Within r2SCAN meta-GGA, Cu4Sc4Se7S [Imm2, #44] is found to have a mass density of 4.441 g/cm3, a mean nearest-neighbor separation of 2.432 Å, a cell parameter a of 8.240 Å, a lattice parameter b of 8.263 Å, a cell length c of 11.19 Å and an average distance from the Sc site to its 4 nearest neighbors of 2.561 Å.

ThOI2 [R3m] was studied in SevenNet-l3i5+D3(BJ) (machine-learned potential), where its bulk modulus K equals 45 GPa.

NdSBr [P4/nmm, #129] was studied in revM06 (remark: doubtful), where its computed bandgap energy equals 3.00 eV.

Within r2SCAN meta-GGA, K8NaLi3As4 [Imm2, #44] is found to have a computed bandgap energy of 0.76 eV.

Within HSE06 hybrid DFT, CrSiO3 [Pmma, #51] (in the unit cell of ZnSiO3) is found to have a largest on-site spin moment of 3.677 Bohr magnetons.

HfTiZr2Ta4Ge4 [P4mm] (-1% uniaxial strain along [100]) was studied in r2SCAN meta-GGA, where its atomic volume equals 18.1 Å^3/atom.

SrCaAg2AsP [P-3m1, #164] ((0001) biaxial strain, ε = -1.5%) was studied in N12, where its E_strain equals 5.874 meV atom⁻¹ and its mean in-plane stress (negative in compression) equals -2.858 GPa.

Within rev-vdW-DF2, CO2 [Pnma, #62] is found to have a hole effective mass (harmonic mean over directions) of 3.844 m_0.